{"compound": "CrTaNbC3", "space_group": "I4mm", "method": "PBE", "remark": "doubtful: it includes the strain energy of another functional's geometry", "ΔEf [eV/atom]": -0.3}
{"compound": "Si6C5Ge", "space_group": "P3m1", "method": "MACE-MPA-0 (machine-learned potential)", "remark": "doubtful: it includes the strain energy of another functional's geometry", "ΔEf [eV/atom]": -0.1}
{"compound": "Ba2TiZrO6", "space_group": "P4/mmm", "method": "r2SCAN", "ΔEf [eV/atom]": -3.5}
{"compound": "BiScAl2O6", "space_group": "R3", "method": "SevenNet-0 (machine-learned potential)", "ΔEf [eV/atom]": -2.7}
{"compound": "SnGeSe4", "space_group": "Cmmm", "method": "LAK", "ΔEf [eV/atom]": 0.0}
{"compound": "Pb2GeSn", "space_group": "P3m1", "method": "r2SCAN", "remark": "doubtful: it includes the strain energy of another functional's geometry", "ΔEf [eV/atom]": 0.3}
{"compound": "TlAsGe2N4", "space_group": "I-4", "method": "MACE-MPA-0 (machine-learned potential)", "ΔEf [eV/atom]": 0.4}
{"compound": "strontium tin oxide", "space_group": "Imma", "method": "r2SCAN", "ΔEf [eV/atom]": -2.5}
{"compound": "EuCaBi", "space_group": "I4/mmm", "method": "PBEsol", "ΔEf [eV/atom]": -0.8}
{"compound": "BiSbSeTe2", "system": "two-dimensional crystal", "method": "PBE", "ΔEf [eV/atom]": -0.2}
{"compound": "cadmium(II) selenide", "system": "two-dimensional crystal", "method": "PET-OMat-S (machine-learned potential)", "ΔEf [eV/atom]": -0.4}
{"compound": "Hg2SbBr", "space_group": "R3m", "method": "LDA", "ΔEf [eV/atom]": -0.2}